Q: What does DD-r2SCAN give for a carbon–silicon defect pair (C_O–Si_Hf) in monoclinic hafnium dioxide (O site in a shell of 4 Hf, mean radius 2.20 Å, charge states 0 and -1 with net moments of 0 μB and 1 μB respectively) (remark: it has rearranged away from the named sites; one charge is never the lowest (negative U); a lower electronic state was found; one vibration describes it poorly; other motions may carry the capture; the carrier changes its orbital on the way; the host also self-traps holes; such barriers missed their lab check, and real ones can be far lower)?
A: The Marcus hole-capture barrier, q = -1 is 0.14 eV.

Task: estimate the HISS result for a carbon–vacancy defect pair (C_As–V_As) in gallium(III) arsenide (spin magnetic moments of 0 and 1 μB in charge states +2 and +1, respectively) (remark: one charge is never the lowest (negative U); other motions may carry the capture; such barriers missed their lab check, and real ones can be far lower).
Answer: non-radiative electron-capture barrier by Marcus theory, starting from charge state +2 0.19 eV

Q: What does HSE06 give for Mn on Ti's site in rutile TiO2 (space group P42/mnm) (net spin 4 μB at charge +1 and 3 μB at charge 0) (remark: the same atoms are lower as another defect; depends on the cell's size; from an extrapolated curve; such barriers missed their lab check, and real ones can be far lower)?
A: The non-radiative electron-capture barrier by Marcus theory, starting from charge state +1 is 0.93 eV.

Q: What does r²SCAN give for a vacancy–vacancy defect pair (V_O–V_Zr) in ordered Hf₀.₅Zr₀.₅O₂ (space group No. 7) (O site, CN = 1 Hf + 2 Zr, ⟨d⟩ = 2.11 Å, M = 1 μB (q = +1) and 0 μB (q = 0), metastable geometry for q = +1) (remark: from an extrapolated curve; such barriers missed their lab check, and real ones can be far lower)?
A: The non-radiative electron-capture barrier by Marcus theory, starting from charge state +1 is 2.44 eV.